{"compound": "BaLaSn3", "space_group": "Cmcm", "method": "r2SCAN", "L* value": 73, "a*": 1, "b* (CIELAB color)": -4, "CIELAB chroma": 4}
{"compound": "Pt5As2", "space_group": "C2/c", "method": "r2SCAN", "avg. Bader charge (Pt) [e]": -0.19, "avg. Bader charge (As) [e]": 0.48}
{"compound": "Ni2Rh6Zn", "space_group": "C2/c", "method": "r2SCAN", "net magnetic moment μ [μB/atom]": 0.51}
{"compound": "SrPd4SbAs2", "space_group": "P4/mmm", "method": "r2SCAN", "remark": "metallic, and in good metals electrons carry most of the heat", "K/μ": 3.64, "longitudinal acoustic velocity [km s⁻¹]": 4.14, "transverse elastic wave velocity vt [km s⁻¹]": 1.86, "Debye velocity [km s⁻¹]": 2.09, "Debye temperature TD [K]": 231, "minimum lattice thermal conductivity [W/mK]": 0.60}
{"compound": "BaAuZnSn2", "space_group": "I-4m2", "method": "r2SCAN", "Vzz at the Ba nucleus [×10²¹ V/m²]": 0.75, "EFG asymmetry parameter η at the Ba site": 0.00, "magnitude of the Ba quadrupole coupling constant [MHz]": 4.27, "highest nuclear quadrupole resonance frequency of barium [MHz]": 2.13, "Vzz at the Zn nucleus [×10²¹ V/m²]": -2.82, "EFG asymmetry parameter η at the Zn site": 0.00}
{"compound": "orthorhombic BaSn2O3", "space_group": "Imma, No. 74", "method": "r2SCAN", "calculated Eg [eV]": 0.93}
{"compound": "monoclinic Ca3OsO6", "space_group": "P2_1/c, No. 14", "method": "r2SCAN", "hole eff. mass (b direction) [m₀]": 3.7, "effective hole mass along a direction tilted 10° from the normal to the b–c plane [m₀]": 14, "effective hole mass along a direction tilted 10° from the c axis [m₀]": 29}
{"compound": "orthorhombic Li4Ba2SrP4", "space_group": "Immm, No. 71", "method": "r2SCAN", "shortest P–P distance [Å]": 2.28, "shortest Li–Li distance [Å]": 2.66, "shortest Li–P distance [Å]": 2.71, "shortest Sr–P distance [Å]": 3.13, "shortest Li–Ba distance [Å]": 3.16}